| Compound | System | Method | Remark | Site-projected moment of In (Hirshfeld scheme) [Bohr magnetons] | net magnetic moment (spin) [Bohr magnetons] |
|---|---|---|---|---|---|
| one In adatom on unsupported monolayer graphene bearing a divacancy in the 555-777 configuration | at the transition state for passing through | r2SCAN+rVV10 | the spin state depends on the k-mesh | 0.03 | 0.92 |
| single In atom on freestanding 1T-HfS$_2$ monolayer with two S vacancies at nearest sites on opposite faces | where it lands | r2SCAN+rVV10 | the spin state depends on the k-mesh | 0.07 | 1 |